vanadium(III) oxyfluoride (space group Pnma) | MACE-MPA-0 (machine-learned potential) | energy relative to the R-3 structure: 2.47 meV/atom
PbGe2SiO8 (space group P3m1) | GGA-PBEsol | formation energy: -1.5 eV/atom
thallium(I) sulfide, 2D form | r²SCAN | ionization potential: 4.8 eV
ZrTiSe4 (zirconium titanium selenide) (space group P-4m2) | GGA-PBE | formation energy: -1.0 eV/atom